Compound	Space group	Functional	Real part of the dielectric constant at a wavelength of 633 nm	Imaginary permittivity ε″ at 633 nm
La6Mg5Ag	Cmmm	r²SCAN	-8.6	16